## Al5Si18C20PN4 (Pm, no. 6)
DFT-r2SCAN results
cell volume per atom: 10.4 Å^3/atom